Computed values

HSE06 on r²SCAN+rVV10 geometries predicts that Pbca ZrO2 doped with 6.25% Si on the cation sublattice plus 1.56% uncompensated vacancies on the O sublattice (relaxed lattice parameters and positions (zero stress), one Zr30Si2O63 SQS, no configurational averaging) (remark: not checked against measurements) has a calculated band gap Eg (counting any defect levels) of 2.8 eV.
RPBE//r²SCAN+rVV10 predicts that the reaction Si3H8(g) → Si2H5* + SiH3* (dissociative adsorption; the two halves go to facing atoms of two dimer rows) at whichever two nearby dimer atoms give the lowest path (bare Si and bare Si) on unpassivated, adsorbate-free Si(001) surface, 2×1 (2.36 nm² surface cell) (remark: not checked against measurements; a state with two lone dangling bonds may have a lower, spin-polarized form) has an energy of the product relative to the separated reactants of -1.18 eV.
r²SCAN with half a core hole predicts that an O atom (neighbours Zn at 1.92 Å (which has 4 O), In at 2.07 Å (6 O), In at 2.11 Å (6 O)) in amorphous In-Ga-Zn oxide (In:Ga:Zn = 10:1:1) (defect-free, quenched sample 3, 1 eV broadening, energy scale calibrated to ZnO's measured peak) (remark: such values missed their lab check; a learned potential made the glass) has an O K-edge XANES peak energy (peak 5 of 5) of 543.2 eV.
hybrid DFT (HSE06) gives the Sn_i defect in 4H-carborundum (in the lowest-energy configuration along its migration path) (remark: depends on the cell's size; not checked against measurements) a relaxation volume in charge state 0 of 24.7 Å³.
HSE06 on r²SCAN+rVV10 geometries predicts that antipolar orthorhombic Pbca HfO2 (epitaxial constraint: polar phase (101), biaxial strain 0%, orientation chosen by lowest energy for this phase) (remark: not checked against measurements) has a calculated band gap Eg of 6.0 eV.
hybrid DFT (HSE06) predicts that a Si dangling bond (backed by three Si, a centre of the Pb family) near the interface of Si0.75Ge0.25(110)/SiO2 interface with Si0.75Ge0.25 pseudomorphically strained to Si (0.7 Å into the Si0.75Ge0.25 from interface 2, total charge +1, reaction: Si-H + H on an anion → bare Si + H2) (remark: one path at one site in one model; the H2 is bound to the site; an end point may not be fully relaxed; this method missed its lab check) has an initial state energy (EIS) with respect to the isolated neutral DB, gaseous H2 and a hole at the Si0.75Ge0.25 valence band edge of -0.37 eV, a transition-state energy relative to an isolated neutral dangling bond, gas-phase H2 and a hole at the valence-band maximum of Si0.75Ge0.25 of 0.15 eV and an EFS relative to isolated DB⁰ + H2(g) + h⁺ at the Si0.75Ge0.25 VBM of 0.04 eV.
scalar-relativistic r²SCAN gives a neutral Mg atom interacting with a neutral Re atom in vacuum (lowest state identified, spin-unrestricted SCF) a ⟨S²⟩ at 1.2 Å of 0.78, a ⟨S²⟩ at 1.3 Å of 0.80, a ⟨S²⟩ at 1.4 Å of 3.78, a ⟨S²⟩ at 1.5 Å of 3.82, a ⟨S²⟩ at 1.6 Å of 3.93 and a ⟨S²⟩ at 1.8 Å of 4.01.
PBE0-D3(BJ) gives the gas-phase reaction ReCp(CO)2(PH3) → ReCp(CO)2 + PH3 (remark: not checked against measurements) a bond dissociation enthalpy, ΔH_298 of 242.8 kJ/mol and a ΔrS(298 K, 1 bar) of 154 J/(mol K).
LAK on r²SCAN geometries gives an O atom (bonded to 3 Ga at 1.84 to 1.88 Å) in amorphous ternary oxide containing indium and gallium in a mole ratio of 1 to 2 (no defects, quench #1) (remark: such values missed their lab check; a learned potential made the glass) an oxygen-17 quadrupolar coupling C_Q of 5.67 MHz.
RPA@PBEsol//r²SCAN+rVV10 gives AlMe2Cl adsorbed on bare Si0.5Ge0.5(100), with buckled dimers (p(2×2)) (coverage 0.82 per nm², intact) (remark: not checked against measurements; one random arrangement of the alloy; counts from the monomer, though the vapour can be largely dimers; at best metastable, as a reacted form is lower in r2SCAN+rVV10) an adsorption energy, negative when adsorption is favourable of -1.63 eV.
DFT (r2SCAN) predicts that the Sb_Al defect in α-aluminium oxide (net magnetization 1 μB (q = -1), 0 μB (q = -2)) (remark: such barriers missed their lab check, and real ones can be far lower) has a classical thermal barrier for electron capture from the 1D configuration-coordinate model, starting charge state -1 of 0.07 eV and a Marcus activation energy for electron capture by the defect in charge state -1 of 0.06 eV.
LDA + Kubo-Greenwood on PBEsol geometries gives random vacancies on the Ni sublattice of NiSi2 (nickel disilicide) in #225 (12.1 defects per 100 lattice sites, i.e. 36% of the Ni sublattice, static lattice, directionally averaged) (remark: not checked against measurements) a residual resistivity ρ0 of 70.5 micro-ohm cm and a ratio of residual resistivity ρ0 to defect content of 5.8 μΩ cm per % of sites.
PBEsol ΔSCF on HSE06 geometries predicts that an O atom (bonded to 3 Al at 1.81 to 1.98 Å; 4.8 Å from the defect's centre; 1.0 Å into the amorphous Al2O3 from the interface) at an O vacancy (charge 0; 2.0 Å into the amorphous Al2O3 from the interface) in a stack of a-Al2O3/a-InGaZnO4 stack (remark: atoms' shifts narrowly missed their lab check; one small model of the interface; includes a wider rearrangement of the stack) has an O 1s BE shift vs. the same atom without the defect of 1.09 eV, an initial-state contribution to the O 1s core-level shift relative to the same atom without the defect of 1.01 eV and a final-state component of the O 1s CLS vs. the same atom in the defect-free cell of 0.08 eV.
DFT (PBEsol) predicts that Lu3Ru in Pnma (r2SCAN structure, axes c < a < b) has a Sharvin conductance per unit area through the (111) plane of 0.201 ×10¹⁵ S/m².
rev-vdW-DF2 predicts that Bi_4 on one layer of hexagonal BN (h-BN) (no reaction with the surface) (remark: the same calculation in r2SCAN+rVV10 missed its lab check) has an energy of the heaped or upright form less the flat-lying form of -1.66 eV.
r²SCAN+rVV10//rev-vdW-DF2 predicts that the conversion of adsorbed CHCHCHCHC and adsorbed oxygen into adsorbed CHCCHCHC and adsorbed OH on Ni(111) (remark: the same calculation in rev-vdW-DF2 missed its lab check; a much lower path may exist) has a ΔE‡ from the separately adsorbed reactants of 1.71 eV.
PBEsol with a finer k-mesh on r²SCAN+rVV10 geometries predicts that a shorted capacitor of wurtzite Zn0.67Mg0.33O (0001) between N-ended NbN(111) electrodes (8 cation planes thick, ordered alloy with zigzag chains of the rarer cation, rock-salt NbN strained to fit the film, abrupt single-domain model) (remark: the same calculation in r2SCAN+rVV10 missed its lab check; an electrode reconstructed; a band edge is near the Fermi level in r2SCAN+rVV10, so carriers may spill into the film; includes any change in the interface's bonding) has a switching-induced shift of the electron injection barrier (P away from minus toward the electrode) of -0.17 eV.
r²SCAN ΔSCF predicts that C_O–C_O in HfZrO4 (hafnium zirconate) in #7 (polar orthorhombic phase, Hf and Zr in alternate (001) planes, charge +2, on the O site with 2 Hf at 2.04 to 2.13 Å and 1 Zr at 2.17 Å and the O site with 2 Hf at 2.04 to 2.14 Å and 1 Zr at 2.17 Å, atom: C with 1 C at 1.25 Å, 2 Hf at 2.29 to 2.45 Å and 1 Zr at 2.42 Å, part of the defect) (remark: such values missed their lab check) has a C 1s XPS chemical shift vs. C on the O site (q = -2) of 4.17 eV, an initial-state component of the C 1s XPS chemical shift, referenced to carbon substituting for oxygen in the -2 charge state of 3.48 eV and a final-state contribution to the C 1s core-level shift relative to C on the O site in charge state -2 of 0.69 eV.
ωB97X-D3(BJ) predicts that the gas-phase addition of CH3OH to MoO2F2 to form MoO(CH3O)(OH)F2 has an atomic charge of Mo in the first reactant from Hirshfeld population analysis of 1.10 e, a H–O bond length (reacting bond, second reactant) of 0.96 Å and a BO_Mayer(H–O) of the reacting bond in reactant 2 of 0.98.
r²SCAN+rVV10 gives interstitial vanadium inside the layer in free-standing monolayer 2H-MoS2 (remark: the same atoms are lower as another defect; such values missed their lab check) a charge-state transition level (1+/0) referenced to the VBM of 0.31 eV, a charge-state transition level (1+/0) under the CBM of 1.45 eV, a vacuum-referenced (+1/0) charge transition level of -5.85 eV, a charge-state transition level (0/1−) referenced to the VBM of 1.19 eV, a charge-state transition level (0/1−) under the CBM of 0.58 eV and a vacuum-referenced (0/-1) charge transition level of -4.97 eV.
RPBE predicts that interfacial Ti in the Cu(111)/N-TiN(111) coincidence interface (N-terminated TiN) (1 solute per 0.66 nm², 4:3 surface unit cell match, twist angle 30°, TiN strain -2.4% and -2.4%) (remark: not checked against measurements; an idealized interface, with no sites tried inside the TiN; the two sides sheared, so it depends on the coverage) has a lowest segregation energy, referenced to a substitutional site in bulk Cu (negative values favour segregation) of -2.73 eV.
ωB97M-V//ωB97X-D3(BJ) gives the gas-phase dissociative electron attachment e⁻ + P(iPr)Cl2 → PCl2 + iPr⁻ (remark: not checked against measurements) a thermodynamic threshold (T = 0 K) of 3.13 eV.
rev-vdW-DF2 gives the surface step NbI2* + H* ⟶ NbI* + HI* on NbSi2(10-12) terminated by Si (remark: the surface itself rearranges; a lower path, on which other bonds change too, may exist) a Nb-I separation at the saddle point for the dissociating bond of 4.35 Å, a TS I···H distance (bond formation) of 1.66 Å, a magnitude of the TS imaginary frequency with the slab atoms held fixed of 21 cm⁻¹, a q_Bader(ads) at the TS of 0.23 e and a ΔZPE‡ (forward) of -0.05 eV.
transition-state theory on HSE06-D3(BJ)//r²SCAN+rVV10 gives the reaction O-H* + MoCl5 → O-MoCl4* + HCl at a full inhibitor layer of bis(dimethylamino)dimethylsilane (bound by SiMe2(NMe2)2 + 2 H* → SiC4H13N* + C2H7N; 2.0 per nm²), less one molecule per cell, on native oxide of tungsten, modeled as amorphous WO3 with 4.1 OH per nm² (1.46 nm² supercell, gas pressure 10 Pa) (remark: not checked against measurements; a product has no bond to the surface, and might desorb; a structure isn't fully relaxed; a surface atom is drawn up, over an unknown barrier; from a constrained structure, not a true saddle; one patch of a glass that a learned potential made; with estimated vibrations) a log10 of the net rate per site in s⁻¹ at 250 °C, for this reaction in the absence of competing ones of 4.1, a log10 of the net rate per site in s⁻¹ at 400 °C, for this reaction in the absence of competing ones of 4.1 and a log10 of the net rate per site in s⁻¹ at 550 °C, for this reaction in the absence of competing ones of 4.0.
rev-vdW-DF2 gives CF3 on the (111) surface of platinum a d_min(C–Pt), adsorbate C to surface Pt of 2.03 Å and a d(F–C) in the adsorbate of 1.36 Å.
LDA on r²SCAN+rVV10 geometries gives a ferroelectric Pca2_1 ZrO2(001) film sandwiched between Ta-terminated TaC(111) electrodes under short-circuit conditions (8 cation layers, rock-salt TaC strained to match the film, abrupt interfaces, single domain, polarization referenced to cubic fluorite) (remark: the same calculation in r2SCAN+rVV10 missed its lab check; includes any change in the interface's bonding) a switching-induced shift of the electron injection barrier (P away from minus toward the electrode) of -0.52 eV.
HSE06 (partly with r²SCAN force constants) + T-matrix and Boltzmann transport predicts that the Y_B defect in cubic boron monoarsenide in #216 (neutral, off-site Y, vacancy–interstitial-like, defect concentration 1×10²⁰ cm⁻³) (remark: the same calculation in r2SCAN missed its lab check; from a small supercell, whose images affect the defect strongly) has a lattice thermal conductivity at 300 K with defect scattering from the mass difference only of 199 W/(m·K) and a phonon thermal conductivity at 300 K with defect-induced force-constant changes but no mass difference of 110 W/(m·K).
PBEsol + non-self-consistent spin-orbit coupling on rescaled r²SCAN geometries gives a freestanding 0.68 nm thick membrane with (110) surface orientation, made of Ir (iridium) in #225 (5 atomic layers thick, top surface covered by an ordered fluorine overlayer at 9.5 atoms nm⁻², T = 300 K, current ∥ [001]) (remark: not checked against measurements; functionals differ widely on its moments) a Sharvin conductance per width GSh/W at a Fermi-level offset of -0.2 eV of 8.13 G₀/nm, a Sharvin conductance per width GSh/W at a Fermi-level offset of -0.1 eV of 8.49 G₀/nm, a Sharvin conductance per width GSh/W at a Fermi-level offset of +0.1 eV of 7.53 G₀/nm and a Sharvin conductance per width GSh/W at a Fermi-level offset of +0.2 eV of 7.44 G₀/nm.
B2GP-PLYP-D3(BJ)//ωB97X-D3(BJ) predicts that gaseous 4-MeOC6H4NH2 (name: 4-methoxyaniline) has a vertical ionization energy of 7.39 eV and an adiabatic IP of 6.99 eV.
DFT (PBEsol) predicts that a single W adatom at a densely packed step edge of Ag(100) (remark: the same calculation in r2SCAN+rVV10 missed its lab check on metal adatoms; the adatom is metastable, as it's lower once it enters or rearranges the surface) has an energy change on adsorbing a free atom at the step's foot (negative if bound) of -3.784 eV.
DFT (PBEsol) gives V_Cu-mediated Ti_Cu diffusion in Cu (copper) (path: the lowest for long-range travel) (remark: a rival form or path lies close; this method missed its lab check) a diffusion barrier at -1.5% volume change under isotropic (hydrostatic) strain of 0.761 eV, a diffusion barrier at +1.5% volume change under isotropic (hydrostatic) strain of 0.703 eV, a lowest migration barrier over all orientations under -2% biaxial strain in the (111) plane of 0.783 eV, a lowest migration barrier over all orientations under +2% biaxial strain in the (111) plane of 0.700 eV, an activation energy for migration in the most favorable orientation, uniaxially stressed along [100] to -1% strain of 0.701 eV and an activation energy for migration in the most favorable orientation, uniaxially stressed along [100] to +1% strain of 0.688 eV.
ωB97M-V without VV10//ωB97X-D3(BJ) gives gaseous Zn(nBu) (name: butylzinc) (remark: not checked against measurements) a mean static electronic polarisability of 13.9 Å³.